Simulation summary

* Ta₄VGeC₄ (No. 156): DFT-r2SCAN volumetric mass density 12.53 g/cc, formation energy with respect to competing phases 32 meV/atom, cohesive energy 7.69 eV per atom, DOS at the Fermi level 0.34 per eV per atom